Task: estimate the DFT (PBEsol) result for Sn_Si (site 4 of 4) in orthorhombic Ti3Mo2Si3 (Amm2) (with 16.7% tin).
Answer: density of states within about 0.4 eV of the Fermi level 0.737 states/eV per atom

Task: estimate the HSE06+D3(BJ) result for monoclinic ordered MoSe1.5Te0.5 (Pm).
Answer: density of states within about 0.4 eV of the Fermi level 0.157 states/eV per atom

Task: estimate the vdW-DF3-opt2 result for V_Mg× (12-fold site) in MgZn2-type BaMg2 (cell size N_atoms = 36).
Answer: density of states within about 0.4 eV of the Fermi level 0.864 states/eV per atom

Q: What does hybrid DFT (HSE06) give for rhombohedral Rh3Zn (R-3m)?
A: The density of states within about 0.4 eV of the Fermi level is 0.608 states/eV per atom.

Task: estimate the optB88-vdW result for V_Si× (next to 3 Ru and 6 Zr) in monoclinic ZrRuSi (Cc) (cell size N_atoms = 36).
Answer: density of states within about 0.4 eV of the Fermi level 0.510 states/eV per atom

Task: estimate the DFT (r2SCAN) result for Fe_Nb× in tetragonal NbFeRh6 (P4/mmm) (cell size N_atoms = 32).
Answer: density of states within about 0.4 eV of the Fermi level 0.826 states/eV per atom, spin polarisation near the Fermi level 6.83 %, net spin moment of the cell 20.1 μB and largest spin moment on one atom 3.461 μB

Q: What does hybrid DFT (HSE06) give for Ge_Cu× (site 2 of 3) in monoclinic Cu5Ge (C2/m) (cell size N_atoms = 36)?
A: The density of states within about 0.4 eV of the Fermi level is 0.221 states/eV per atom.

Task: estimate the OFR2 result for TaSe3 (P21/m).
Answer: density of states within about 0.4 eV of the Fermi level 0.188 states/eV per atom